Task: estimate the r²SCAN result for interstitial Ge in zinc-blende SiGe (space group F-43m) (an ordered alloy, charge 0, atom: Ge with 4 Si at 2.38 to 2.57 Å and 1 Ge at 2.61 Å, bonded to the defect's own Ge) (remark: metastable, as the same atoms form a lower defect; leaves out electrons in basins with no nucleus).
Answer: Bader charge of Ge (ground state) -0.40 e and change in the Bader charge of Ge (from the perfect crystal) -0.05 e

Q: What does r²SCAN give for nitrogen on a lattice site complexed with boron on a lattice site in germanium (Ge) (0 charge state, lattice parameters fixed at experimental values)?
A: The Bader charge of Ge (mean over 3 atoms 2.9 Å from the defect's centre, the lower in value of 2 sorts there) is 0.10 e, the Bader charge of Ge (mean over 3 atoms 2.9 Å from the defect's centre, the higher in value of 2 sorts there) is 0.50 e, the Bader charge of Ge (mean over 2 atoms 4.0 Å from the defect's centre) is -0.01 e, the Bader charge of Ge (mean over 3 atoms 5.0 Å from the defect's centre) is 0.00 e and the Bader charge of Ge (mean over 3 atoms 5.1 Å from the defect's centre) is -0.02 e.